Computed values

## CASN in P21, neutral oxygen in an interstitial position (O_i), 36 atoms per supercell, pure elements as reference
PBEsol+D3 results
remark: doubtful: it includes the strain energy of another functional's geometry
formation energy E_f: -0.67 eV